Calculated properties

trigonal AuO<sub>2</sub>PSr<sub>3</sub> (P3) | r²SCAN | atomic volume: 20.6 Å³/atom
Co8Ni3Pt5 (P4/mmm), (114) surface | r²SCAN | work function φ: 5.04 eV
monoclinic Gd<sub>2</sub>O<sub>5</sub>V (C2/c) | r2SCAN+U | site magnetic moment (max.): 6.84 Bohr magnetons | magnetization: 0.00 T | magnetic energy difference ΔE = E<sub>other</sub> − E<sub>FM</sub> (lowest-energy other order): -4 meV per magnetic atom
orthorhombic Al<sub>2</sub>Ge (Pmma) | r²SCAN | enthalpy of formation: 0.15 eV per atom
trigonal InMgPdSb<sub>3</sub> (P3m1) | r2SCAN+rVV10 | mass per unit volume: 6.33 g/cm^3 | signed distance to the hull of all other phases (positive above): 80 meV/atom | cohesive energy E<sub>c</sub>: 3.20 eV per atom | electronic density of states at the Fermi level N(E<sub>F</sub>): 0.36 per eV per atom
Ga5As3P2 (Imm2), As on Ga's site | r2SCAN, against HSE06's band edges | donor ionisation energy (E<sub>C</sub> − E<sub>D</sub>): 0.97 eV | defect acceptor level above the valence band edge: 1.80 eV | deepest defect level measured from the nearest band edge: 0.89 eV
monoclinic FTa<sub>5</sub> (C2/m), spin polarization neglected | r²SCAN | computed bandgap: 0.00 eV
InTbSiO5 (No. 15) | r²SCAN | atomic volume: 13.3 Å³/atom
Mg4Te3S (Pmm2) | r2SCAN+rVV10 | magnetic moment: 0.00 μB/atom
hexagonal C<sub>2</sub>Mo<sub>3</sub>Si (P-6m2), spin polarization neglected | r²SCAN | enthalpy of formation: -0.07 eV per atom
monoclinic CoF<sub>3</sub> (C2/m) | HSE06 | computed smallest valence-to-conduction band separation at the same k-point: 4.14 eV | mass per unit volume: 3.64 g/cm^3 | signed distance to the hull of all other phases (positive above): -163 meV/atom [experimental value: CoF3 (R-3c): density = 3.89 g/cm³ (293 K)]
triclinic NiSe<sub>4</sub> (P1) | r2SCAN+rVV10 | mass per unit volume: 5.47 g/cm^3 | signed distance to the hull of all other phases (positive above): 31 meV/atom | cohesive energy E<sub>c</sub>: 3.32 eV per atom | electronic density of states at the Fermi level N(E<sub>F</sub>): 0.25 per eV per atom